| compound | system | theory | remark | log10 of the ratio of the uptake rate on Si3N4 to that on SiO2 at 150 °C | log10 of the ratio of the uptake rate on Si3N4 to that on SiO2 at 250 °C | log10 of the ratio of the uptake rate on Si3N4 to that on SiO2 at 350 °C |
|---|---|---|---|---|---|---|
| amorphous Si3N4 with 4.3 NH2 and 4.3 NH per nm² versus amorphous SiO2 with 4.1 OH per nm² | initial uptake of (cyclopentadienyl)tris(dimethylamido)hafnium with no inhibitor, precursor at 10 Pa | transition-state theory on ωB97M-V//r2SCAN+rVV10 (no better than guessing on published processes) | r2SCAN+rVV10 missed its lab check on sticking probabilities; first steps on ideal surfaces, not a film's selectivity; one patch of a glass that a learned potential made; the slab has a lower form; this approach missed its lab check on selectivity; uptake on Si3N4 may be too low | -1.9 | -3.1 | -3.9 |